First-principles data

| Formula | Space group | Case | Theory | Result |
|---|---|---|---|---|
| Ca6Bi2O | Fm-3m | - | GGA-PBEsol | density of electronic states g(E) within roughly 0.2 eV on either side of the Fermi level 0.781 states/eV per atom; isotropic shear modulus μ (Hill approximation) 19.64 GPa; isotropic Young's modulus in the Voigt–Reuss–Hill (VRH) scheme 50.05 GPa; stiffness matrix element C11 52.48 GPa; stiffness matrix element C12 29.10 GPa; stiffness matrix element C44 27.81 GPa |
| Cu2SrO3 | Cmmm, #65 | [001] axis strained uniaxially by +1.5% | DFT-LDA | density of electronic states g(E) within roughly 0.2 eV on either side of the Fermi level 0.305 states/eV per atom |
| In2Ta3 | R-3m, #166 | pressurized to 2 GPa | AM05 | density of electronic states g(E) within roughly 0.2 eV on either side of the Fermi level 0.615 states/eV per atom |
| VRhCoIr | Pmmm | - | BLYP | density of electronic states g(E) within roughly 0.2 eV on either side of the Fermi level 0.643 states/eV per atom; ⟨vF⟩ 4.168 10⁵ m/s |
| Np (neptunium) | Im-3m, #229 | - | LDA+SOC | density of electronic states g(E) within roughly 0.2 eV on either side of the Fermi level 3.491 states/eV per atom; ⟨vF⟩ 2.523 10⁵ m/s |
| InNiCoSb | Pmma, #51 | +3% biaxial strain parallel to (100) | GGA-PBEsol | density of electronic states g(E) within roughly 0.2 eV on either side of the Fermi level 0.671 states/eV per atom; electron spin polarization in an energy window around EF -27.91 %; maximum atom-resolved spin moment 0.865 μB; strain-induced change in total energy 14.82 meV atom⁻¹; average of the two in-plane principal stresses (tension taken as positive) 4.891 GPa |
| Sc2Pb | P4/nmm | - | DFT-LDA | density of electronic states g(E) within roughly 0.2 eV on either side of the Fermi level 0.840 states/eV per atom |
| Hf2CBi | P63/mmc | - | vdW-DF-cx | density of electronic states g(E) within roughly 0.2 eV on either side of the Fermi level 0.429 states/eV per atom |
| BaIrF6 (barium hexafluoroiridate(IV)) | R-3m, #166 | [11-20] axis strained uniaxially by +3% | r²SCAN | density of electronic states g(E) within roughly 0.2 eV on either side of the Fermi level 0.695 states/eV per atom; electron spin polarization in an energy window around EF -99.97 %; maximum atom-resolved spin moment 0.723 μB; uniaxial stress σ (positive in tension) 1.824 GPa |
| ScGdSi | I4/mmm, #139 | - | rMS-RPBEl | density of electronic states g(E) within roughly 0.2 eV on either side of the Fermi level 0.519 states/eV per atom; electron spin polarization in an energy window around EF 47.77 %; maximum atom-resolved spin moment 7.081 μB |
| Hf2FeSi2 | Immm, #71 | - | r²SCAN | density of electronic states g(E) within roughly 0.2 eV on either side of the Fermi level 0.580 states/eV per atom; isotropic shear modulus μ (Hill approximation) 120.0 GPa; isotropic Young's modulus in the Voigt–Reuss–Hill (VRH) scheme 295.9 GPa; Hill-averaged Poisson ratio 0.232; aggregate compressional wave velocity VP 5.820 km/s; polycrystalline shear wave velocity 3.437 km/s |
| SnCr2Nb6 | Imm2, #44 | +3% biaxial strain parallel to (001) | MS2 | density of electronic states g(E) within roughly 0.2 eV on either side of the Fermi level 1.066 states/eV per atom |
| Fe4MnGa5 | P4/mmm | - | GGA-PBEsol | density of electronic states g(E) within roughly 0.2 eV on either side of the Fermi level 0.991 states/eV per atom; electron spin polarization in an energy window around EF -70.01 %; maximum atom-resolved spin moment 2.155 μB |
| Zn5La | F-43m, #216 | - | BEEF-vdW | density of electronic states g(E) within roughly 0.2 eV on either side of the Fermi level 0.481 states/eV per atom |
| VCo2Si2 | I4/mmm, #139 | lattice parameters set to Co2ZrSi2 values | GGA-PBEsol | density of electronic states g(E) within roughly 0.2 eV on either side of the Fermi level 0.981 states/eV per atom; electron spin polarization in an energy window around EF 34.27 %; isotropic shear modulus μ (Hill approximation) 54.54 GPa; isotropic Young's modulus in the Voigt–Reuss–Hill (VRH) scheme 140.0 GPa; stiffness matrix element C11 168.2 GPa; stiffness matrix element C12 24.52 GPa |
| AlAg2MgBa | I-4m2, #119 | [110] axis strained uniaxially by -0.5% | vdW-DF-cx | density of electronic states g(E) within roughly 0.2 eV on either side of the Fermi level 0.549 states/eV per atom |